Simulation summary

Ni4IrCa2Sb3 in C222, substitutional Cu on the Ni site (CuNi) (site 3 of 3), substituted fraction x = 1/12; GGA-PBEsol; near-Fermi-level density of states (DOS, window half-width ≈ 0.4 eV): 0.784 states/eV per atom
InPd14Mg in P4/mmm, neutral O interstitial (O(i)), 32-site supercell; r²SCAN; near-Fermi-level density of states (DOS, window half-width ≈ 0.4 eV): 1.117 states/eV per atom
Mo2W2Ta3P7 in P3m1, substitutional Ti on the W site (TiW) (site 1 of 2), substituted fraction x = 1/6; r²SCAN; near-Fermi-level density of states (DOS, window half-width ≈ 0.4 eV): 0.352 states/eV per atom
(11-20)-oriented HgCd2O3 surface in R-3m, 5.1-Å-thick slab; HSE; surface energy per unit area: 0.62 J/m^2
Ti2Ag3LiK4S8 in P1; HSE; strong-absorption onset (α = 10 μm⁻¹): 2.901 eV; power reflection coefficient at 589 nm: 18.15 %; n at 589 nm: 2.473; k (589 nm): 0.158; n at 193 nm: 1.929; k (193 nm): 1.049
Nb3SiN in Cmcm; HSE; calculated electronic band gap: 0.00 eV
Rh4ScLa2P3 in P-4m2, neutral native La interstitial (La(i)), 30-site supercell; GGA-PBEsol; near-Fermi-level density of states (DOS, window half-width ≈ 0.4 eV): 0.604 states/eV per atom
BiAuAg2Ca4 in R-3m; HSE (remark: doubtful: the cell and its end members may not have kept one structure); alloy formation enthalpy from the R-3m parent compounds Ca4Ag3Bi and Ca4Au3Bi: -2.574 meV per atom